Computed values

[PBE] Cu3Au-type Ni3Pt, substitutional zinc impurity at the platinum site, substitution level 1/8: lattice constant a = 3.644 Å, mean distance from the doped site to its 12 nearest neighbours = 2.562 Å, change in volume per atom = -0.716 %
[PBE+D3] InMg (space group Amm2): density of states within about 0.4 eV of the Fermi level = 0.423 states/eV per atom